First-principles data

orthorhombic rubidium tetrafluoroaluminate [Pmmn, no. 59] / DFT (r2SCAN) / effective electron mass in the a direction 0.50 m_0 / electron effective mass along b 0.50 m_0 / m_e*[001] 0.51 m_0
rhombohedral K2Ni3PdF12 [R-3m, no. 166] / r2SCAN+U / effective mass of conduction electrons within the a–b plane 14 m_0 / m_e*[001] 4.7 m_0
monoclinic Bi5Ru2O12 [C2/m, no. 12] / DFT (r2SCAN) / electron effective mass along a direction 14° from [100] 1.2 m_0 / electron effective mass along b 5.0 m_0 / electron effective mass at 14° from the normal to the ab plane 6.0 m_0
SrAgBr2Cl [P21/m] / r2SCAN+rVV10 / electron effective mass along b 0.35 m_0 / electron effective mass along a direction 13° from [100] 0.38 m_0 / electron effective mass at 13° from the normal to the ab plane 0.44 m_0
monoclinic manganese sulphate [C2/c, no. 15] / r2SCAN+U / m_e* at 16° from [10−1] 0.72 m_0 / electron effective mass along b 0.78 m_0 / m_e* at 13° from [101] 0.81 m_0
O'3-sodium nickelate [C2/m, no. 12] / r2SCAN+U / electron effective mass along b 0.83 m_0 / electron effective mass at 32° from the normal to the ab plane 2.0 m_0 / electron effective mass along a direction 32° from [100] 14 m_0
monoclinic Tl2Cu2US4 [C2/m, no. 12] / DFT (r2SCAN) / electron effective mass along a direction 8° from [100] 2.4 m_0 / electron effective mass along b 3.1 m_0 / electron effective mass at 8° from the normal to the ab plane 5.4 m_0
tetragonal Ag2HgSnS4 [I-42m, no. 121] / r2SCAN+rVV10 / effective mass of conduction electrons within the a–b plane 0.078 m_0 / m_e*[001] 0.11 m_0
monoclinic Na2MoS4 [P2_1/m, no. 11] / r2SCAN+rVV10 / electron effective mass along b 0.55 m_0 / m_e* at 8° from [10−1] 1.0 m_0 / m_e* at 19° from [101] 2.0 m_0
rhombohedral Bi6O8S [R-3, no. 148] / DFT (r2SCAN) / effective mass of conduction electrons within the a–b plane 0.54 m_0 / m_e*[001] 0.50 m_0
pseudowollastonite-type barium germanate / DFT (r2SCAN) / electron effective mass at 7° from the normal to the ab plane 0.49 m_0 / effective mass of electrons in the plane perpendicular to that direction 0.46 m_0
rhombohedral boric oxide [R-3c, no. 167] / r2SCAN+rVV10 / effective mass of conduction electrons within the a–b plane 0.57 m_0 / m_e*[001] 1.3 m_0
ZnBeSi2O6 [Ibam] / DFT (r2SCAN) / m_e*[001] 0.52 m_0 / effective electron mass in the a direction 0.53 m_0 / electron effective mass along b 0.54 m_0
orthorhombic Zn2VO4 [Imma, no. 74] / r2SCAN+U / m_e*[001] 3.5 m_0 / effective electron mass in the a direction 6.9 m_0 / electron effective mass along b 9.2 m_0
Zn2Pt3O8 [C2/m] / DFT (r2SCAN) / electron effective mass at 18° from the normal to the ab plane 0.54 m_0 / electron effective mass along a direction 18° from [100] 2.7 m_0 / electron effective mass along b 3.0 m_0
Al(C4O4)(OH)·3H2O [P-1] / r2SCAN+rVV10 / m_e* at 10° from [1−11] 17 m_0 / m_e* at 15° from [011] 25 m_0
orthorhombic RuSeS [Pmn2_1, no. 31] / DFT (r2SCAN) / electron effective mass along b 0.41 m_0 / effective electron mass in the a direction 0.43 m_0 / m_e*[001] 2.9 m_0
triclinic La8Si5ON14 [P-1, no. 2] / DFT (r2SCAN) / electron effective mass along a direction 18° from [100] 3.2 m_0 / electron effective mass at 20° from the b axis 9.1 m_0 / electron effective mass at 8° from the normal to the ab plane 28 m_0
SrVHO2 [P4/mmm] / DFT (r2SCAN) / effective mass of conduction electrons within the a–b plane 0.53 m_0 / m_e*[001] 8.1 m_0
rhombohedral K4ScNp3S8 [R-3m, no. 166] / r2SCAN+rVV10 / effective mass of conduction electrons within the a–b plane 0.45 m_0 / m_e*[001] 0.98 m_0
Fr2RaU2O7 [I4/mmm] / r2SCAN+U / effective mass of conduction electrons within the a–b plane 2.8 m_0
Ca4Al2(CO3)(OH)12·5H2O [P1] / r2SCAN+rVV10 / m_e* at 25° from [1−11] 0.53 m_0 / m_e* at 12° from [11−1] 0.54 m_0 / m_e* at 9° from [1−1−1] 0.64 m_0
monoclinic Ca3MoO6 [P2_1/c, no. 14] / DFT (r2SCAN) / electron effective mass along b 1.1 m_0 / electron effective mass along a direction 9° from [100] 1.3 m_0 / electron effective mass at 9° from the normal to the ab plane 2.2 m_0
ZnBeSe2 [R3m] / DFT (r2SCAN) / effective mass of conduction electrons within the a–b plane 0.39 m_0 / m_e*[001] 0.28 m_0
monoclinic GdYBr3 [C2/m, no. 12] / r2SCAN+rVV10 / electron effective mass along b 0.81 m_0 / m_e*[001] 1.6 m_0
rhombohedral InZr2(PO4)3 [R-3c, no. 167] / DFT (r2SCAN) / effective mass of conduction electrons within the a–b plane 4.4 m_0 / m_e*[001] 3.2 m_0
triclinic C12H12ClNO3 [P-1, no. 2] / r2SCAN+rVV10 / electron effective mass at 7° from the normal to the ab plane 1.6 m_0 / electron effective mass at 6° from the b axis 5.3 m_0 / effective mass of electrons at an angle of 3° to the normal of the (100) plane 22 m_0
Rb2Cu2ThSe4 [C2/m] / r2SCAN+rVV10 / electron effective mass along b 0.55 m_0 / m_e*[001] 0.58 m_0 / conduction-band effective mass along the bc-plane normal 7.1 m_0
orthorhombic NaBiNiO4 [Imma, no. 74] / r2SCAN+U / electron effective mass along b 0.46 m_0 / m_e*[001] 0.53 m_0 / effective electron mass in the a direction 0.65 m_0
La4O4ICl3 [P4mm] / r2SCAN+rVV10 / effective mass of conduction electrons within the a–b plane 0.66 m_0 / m_e*[001] 9.1 m_0
trigonal Ca5O4(OH)2 [P-3m1, no. 164] / r2SCAN+rVV10 / effective mass of conduction electrons within the a–b plane 0.65 m_0 / m_e*[001] 2.8 m_0
orthorhombic Pb4Ti2Ta2O13 [Imm2, no. 44] / DFT (r2SCAN) / electron effective mass along b 0.36 m_0 / effective electron mass in the a direction 0.37 m_0 / m_e*[001] 0.41 m_0